Crystal; Symmetry; Method; C44 [GPa]; νH; Longitudinal acoustic velocity (polycrystalline average) [km/s]; Polycrystalline transverse sound velocity [km/s]; Debye temperature ΘD from the average sound velocity [K]
hexagonal CuCo5Ge3; P63/mcm; PET-OMat-S (machine-learned potential); 34.40; 0.369; 5.273; 2.401; 354.3